First-principles data

Compound & Space group & Method & Calculated lowest direct bandgap [eV] \\
\hline
GaTe2S4Cl3 & P-1 & r²SCAN+D4 & 1.89 \\